DFT results

(11-20)-oriented Ni2AsSb surface in P-6m2, 7.5 Å thick film / r²SCAN / electronic DOS in a window of about ±0.2 eV centered on the Fermi energy: 0.565 states/eV per atom
YIn3O6 in Pm / revPBE / calculated bandgap energy: 1.59 eV
(010)-oriented Ge5STe4 surface in Cm, 8.1 Å thick film / LDA / average nearest-neighbour interatomic distance: 2.654 Å / film thickness t from the outermost nuclear positions: 6.461 Å / minimum distance between any two atoms: 2.408 Å
MnOF in Pnma, nanosheet, layer number N = 1 / rev-vdW-DF2 / cleavage energy Ecl: 0.32 J/m2
MgSn5O6 in Pm, sheet, 1 layer / LDA (remark: doubtful: it includes the strain energy of another functional's geometry) / formation enthalpy: -1.43 eV/atom
(001)-oriented SrAg2Hg surface in Cmcm, 15.1 Å thick film / PET-OMAD-S (machine-learned potential) / specific surface energy: 0.74 J/m2
(11-20)-oriented CdSnSeTe surface in R3m, 6.4 Å thick film / LDA (remark: doubtful: it includes the strain energy of another functional's geometry) / specific surface energy: 0.37 J/m2
WMoTe4 in Pmmn / HSE06@PBE / calculated bandgap energy: 1.14 eV
(110)-oriented AlScGaN3 surface in I4mm, 8.6 Å thick film / PBEsol / average nearest-neighbour interatomic distance: 2.033 Å / film thickness t from the outermost nuclear positions: 6.603 Å / minimum distance between any two atoms: 1.975 Å
MnFe in Pm-3m, zinc on the manganese site, 25% Zn-doped / LDA / electronic DOS in a window of about ±0.4 eV centered on the Fermi energy: 1.491 states/eV per atom / DOS spin polarization near EF: 36.17 % / net spin magnetization integrated over the cell: 9.867 Bohr magnetons / largest on-site spin moment: 1.452 Bohr magnetons
ZrO2 in Pnma, neutral oxygen monovacancy (2-fold site), supercell size: 24 atoms, chemical potential limit: O-rich / SevenNet-0 (machine-learned potential) / energy of formation: 5.75 eV
NiRu3Si8 in Pm-3m / PBEsol (remark: doubtful: it includes the strain energy of another functional's geometry) / mixing enthalpy with respect to Fm-3m NiSi2 and Fm-3m RuSi2: -38.62 meV per atom
(10-10)-oriented CoCu surface in P-3m1, 8.6 Å thick film / LDA / total magnetic moment per atom: 0.79 Bohr magnetons per atom
In5Al2N7 in C2, neutral indium monovacancy (site 1 of 3), 28-atom simulation cell, with respect to the elemental phases / LDA (remark: doubtful: it includes the strain energy of another functional's geometry) / energy of formation: 6.27 eV
(11-20)-oriented PtCuAl3 surface in P3m1, 8.4 Å thick film / PBEsol / E_vac − EF: 4.72 eV
In2SbBi, sheet / LDA (remark: doubtful) / electronic DOS in a window of about ±0.4 eV centered on the Fermi energy: 0.279 states/eV per atom
SnSi2GeO8 in P-1 / PBEsol / ρ_calc: 5.628 g/cc / average nearest-neighbour interatomic distance: 1.810 Å / lattice parameter along the a axis: 4.426 Å / lattice parameter b: 5.207 Å / lattice parameter c: 5.208 Å / average distance from Si to its 6 nearest neighbors: 1.812 Å
(001)-oriented SnSiO4 surface in P-42_1m, 11.9 Å thick film / PBE / specific surface energy: 2.29 J/m2
rock-salt LiCl in Fm-3m, Se substituting for Cl, 1 in 27 / PBE+D4 (remark: doubtful: it includes the strain energy of another functional's geometry) / substitutional energy: 3.70 eV
GaAlInP3 in P3m1, (11-20) surface, 7.9 Å film / r2SCAN+D3(BJ)-ATM / EA: 4.02 eV
FeB-type TiSi in Pnma, (010) surface, 9.1 Å film / PBE / average nearest-neighbour interatomic distance: 2.460 Å / film thickness t from the outermost nuclear positions: 7.501 Å / minimum distance between any two atoms: 2.381 Å
(11-20)-oriented trigonal LiNbO3 surface, 7.7 Å thick film / r2SCAN+rVV10 / ionization potential: 7.49 eV
MgAgSb in I-4m2, tellurium on the antimony site, 1-in-8 doping, with +1.2% equibiaxial strain parallel to (001) / r2SCAN+rVV10 / electronic DOS in a window of about ±0.4 eV centered on the Fermi energy: 0.138 states/eV per atom
Hf2S3Se in Cm, nanosheet, layer number N = 1 / LDA / electron effective mass m*: 0.36 m_0
rhombohedral Bi2Te3, nanosheet, layer number N = 1 / rev-vdW-DF2 / cleavage energy Ecl: 0.35 J/m2
Ag2CuSn in P2_1/m / PBEsol / formation enthalpy: 0.00 eV/atom
InSe in Pnnm / PBEsol / formation enthalpy: -0.47 eV/atom; vs observed: InSe (rhombohedral, R3m): formation enthalpy -118 kJ/mol (298 K)
Ni5Pt3GeSi7 in Pm / r²SCAN / formation enthalpy: -0.52 eV/atom
InGaScAlO6 in Cm / LDA (remark: doubtful: it includes the strain energy of another functional's geometry) / mixing enthalpy with respect to Cm InGaAl2O6 and Cm InGaSc2O6: 12.94 meV per atom
K4HgP2 in R-3m, rubidium on the potassium site (10-fold site), 1 out of 16 / LAK / calculated largest eigenvalue gap in the neighborhood of the Fermi level: 1.356 eV / calculated ε(lowest unoccupied) − ε(highest occupied): 1.356 eV
Cd3Se2S in Imm2, (100) surface, 6.5 Å film / PBE / average nearest-neighbour interatomic distance: 2.563 Å / film thickness t from the outermost nuclear positions: 4.702 Å / minimum distance between any two atoms: 2.492 Å
Ta, (110)-oriented film, ~9 Å thick, outermost Ta replaced by Nb / PBE / average nearest-neighbour interatomic distance: 2.781 Å / distance between the outermost atomic planes: 6.807 Å / nearest-neighbour distance from a substitution site to the rest of the slab: 2.781 Å